crystal, symmetry, case, theory, remark, result
wurtzite AlN, -, "O-S pair (O_N–S_N), ground-state structure at each charge state q", DFT-HSE06, the pair may not be bound; not checked against measurements, "ΔE^f (q = +2, E_F = E_v, hydrostatic, ΔV/V_0 = -1.5%) 229 meV; ΔE^f (q = +2, E_F = E_v, hydrostatic, ΔV/V_0 = +1.5%) -224 meV; change in defect formation energy at -2% biaxial strain in the (001) plane for charge state +2, with the Fermi level at the VBM 168 meV; change in defect formation energy at +2% biaxial strain in the (001) plane for charge state +2, with the Fermi level at the VBM -168 meV; formation enthalpy change of the defect in charge state +2 with uniaxial loading along [100] to -1% strain, preferred orientation, Fermi energy at the valence-band edge 19 meV; formation enthalpy change of the defect in charge state +2 with uniaxial loading along [100] to +1% strain, preferred orientation, Fermi energy at the valence-band edge -26 meV"
sinoite (Si₂N₂O), -, "P-P pair (P_Si–P_Si), charge -1, spin 1/2, about C1 symmetry, nucleus: Si with 1 O at 1.63 Å and 3 N at 1.71 to 1.74 Å, 2.98 Å from the atom with the most spin", DFT-HSE06, this charge is never the stable one; the isotropic part lacks core polarization, ²⁹Si a_iso -55.2 MHz; axial component b of the ²⁹Si hyperfine tensor (A∥ = a + 2b) -2.66 MHz
aqueous conversion of Ru(C₃H₂O₄)(H₂O)₄ and H₂O into the Ru(C₃H₂O₄)(OH)(H₂O)₄⁻ anion and H⁺, -, "ligand, in any protonation state: malonate", DLPNO-CCSD(T)/CBS//B3LYP-D4 plus ωB97M-V/SMD solvation with no outer waters and a literature proton hydration energy, the same calculation in ωB97M-V/SMD missed its lab check; the method's mean absolute error on like measurements is 4.4 log units, pK_a at 25 °C 18.8
"thermal ALD of ZrSi2 on Si-terminated ZrSi2(021) (axes c < a < b) from ZrI4, then SiHCl3, then H2", -, "doses: 10 Pa for 2 s then 100 Pa for 10 s then 100 Pa for 10 s, with 5 s purges", a mean-field microkinetic model on r2SCAN+rVV10//rev-vdW-DF2 (worse than guessing on published processes), "this model missed its lab check; some by-products' volatility is assumed; saturation is unsure, as dense layers rebuild the surface; no growth of ZrSi2, with solid ZrCl3 favoured; that may be false, as this functional puts deposition too far uphill", net areal density of Si atoms added per cycle at 200 °C 0.00 atoms/nm²; net areal density of Zr atoms added per cycle at 200 °C 0.00 atoms/nm²; net areal density of Si atoms added per cycle at 300 °C -0.032 atoms/nm²; net areal density of Zr atoms added per cycle at 300 °C 0.00 atoms/nm²
gaseous NbF5(py), -, name: pentafluoro(pyridine)niobium, ωB97X-D3(BJ), -, charge on the Nb atom from Hirshfeld population analysis (HPA) 1.02 e; Hirshfeld q_min(F) -0.27 e; maximum Hirshfeld atomic charge q_max(F) -0.23 e; q_Hirshfeld(C5H5N) 0.27 e
"amorphous multicomponent oxide with In, Ga and Zn cations in a mole ratio of 2:1:3", -, "O atom (bonded to 2 In and 2 Zn; 2.98 Å from the defect) at an O vacancy (charge 0; the missing O was bonded to 1 In, 1 Ga and 1 Zn; nearest metals Ga at 1.7 Å, Zn at 1.7 Å, In at 2.2 Å, In at 3.0 Å and Zn at 3.3 Å)", LAK on r2SCAN geometries, such values missed their lab check; a learned potential made the glass, ¹⁷O NMR quadrupolar coupling parameter C_Q -2.90 MHz
P in place of one Ta atom 0.6 Å below the N-terminated ε-TaN(10-11) surface, -, P relaxes off the site, rev-vdW-DF2, -, distance between P and the closest Ta atom 2.48 Å
bare Ti(0001), -, "reaction WCl5 → WCl4* + Cl* (dissociative adsorption), 1.19 nm² cell", r2SCAN+rVV10, r2SCAN+rVV10's magnetism here may be an artefact, "ZPE contribution to the overall reaction energy, from the separated reactants to the product 0.03 eV"
amorphous InZnO_x (In/Zn = 1/1), -, "O atom (bonded to 1 In and 3 Zn; 3.43 Å from the defect) at interstitial H (charge +1; as a hydroxyl; nearest metals Zn at 2.5 Å, Zn at 2.5 Å, In at 2.6 Å, Zn at 2.9 Å and Zn at 2.9 Å)", DFT-r2SCAN, such values missed their lab check; a learned potential made the glass, ¹⁷O NMR quadrupolar coupling parameter C_Q 3.21 MHz; electric field gradient asymmetry parameter 0.58
anatase TiO₂, -, "Al-H pair (Al_Ti–Hᵢ), charge +1, spin 1/2, about Cs symmetry, nucleus: Ti with 6 O at 1.85 to 2.08 Å, 2.08 Å from the atom with the most spin", DFT-HSE06, "a lower, rearranged state exists", ⁴⁷Ti isotropic hyperfine coupling constant 3.20 MHz; A_dip(⁴⁷Ti) (A∥ = A_iso + 2A_dip) -0.20 MHz; ⁴⁷Ti quadrupolar coupling constant 20.8 MHz; asymmetry parameter η 0.07; net unpaired spin inside the atomic Voronoi polyhedron -0.022 electrons; N_s↑ − N_s↓ in the atom's PAW sphere -0.001 electrons
4H-SiC, P6₃mc, "As-Cl pair (As_Si–Cl_C), C_h plus Si_h, net spin 0 μB at charge +2, 1 μB at charge +1, metastable at charge +2", DD-r2SCAN, "depends on the cell's size; such barriers missed their lab check, and real ones can be far lower", "Marcus hole-capture barrier, q = +1 1.29 eV"
the reaction RhCp(CO)2* → Rh(CO)2* + (Cp)* on Rh(211) precovered with 7.9 O per nm², -, 1.78 nm² cell, rev-vdW-DF2, "this method missed its lab check on clean surfaces' barriers; the layer rearranges into a higher form than its reference, and a lower one may exist", "apparent activation barrier, referenced to the gas-phase reactant -1.53 eV"